Simulation summary

Q: What does LDA give for a neutral Zn vacancy (site 1 of 4) in Ca3LaZn8 [P3] (36-atom cell)?
A: The density of states within about 0.4 eV of the Fermi level is 0.547 states/eV per atom.